DFT results

crystal, space group, system, method, remark, result
Cu6Mg6Ca, C2/m, "Fe incorporated on the Cu sublattice (Fe_{Cu}) (site 2 of 2), 1 in every 12 substituted", r2SCAN meta-GGA, -, unit-cell parameter a 10.59 angstrom; unit cell dimension b 9.184 angstrom; cell length c 5.159 angstrom; average of the 10 shortest interatomic distances from the doping site 2.702 angstrom; relative change in mean atomic volume 0.539 %
Ga2Al3Zn3, R-3m, -, WC, doubtful: the cell and its end members may not have kept one structure, formation energy referenced to the R-3m phases of Zn3Ga5 and Zn3Al5 6.159 meV/atom